Calculated properties

[DFT-r2SCAN] Mo in Im-3m, free-standing 2.11 nm diameter [111] nanowire, 61 atoms per repeat, 300 K, current along the wire (remark: not checked against measurements; the k-mesh may miscount a channel): ballistic Landauer conductance at μ − EF = -0.2 eV = 50.8 G₀, ballistic Landauer conductance at μ − EF = -0.1 eV = 48.3 G₀, ballistic Landauer conductance at μ − EF = +0.1 eV = 59.8 G₀, ballistic Landauer conductance at μ − EF = +0.2 eV = 66.2 G₀
[RPBE on rescaled r2SCAN geometries] MoP (molybdenum phosphide) in P-6m2, freestanding [2-1-10]-oriented nanowire, 0.95 nm in diameter,, 16-atom Mo8P8 repeat unit, axial transport at 300 K (remark: not checked against measurements): ballistic Landauer conductance at μ − EF = -0.2 eV = 6.13 G₀, ballistic Landauer conductance at μ − EF = -0.1 eV = 5.50 G₀, ballistic Landauer conductance at μ − EF = +0.1 eV = 5.32 G₀, ballistic Landauer conductance at μ − EF = +0.2 eV = 5.18 G₀